Computed values

AlBN2 in P-4m2; GGA-PBEsol; highest zone-centre vibration of the computed cell 939.6 cm⁻¹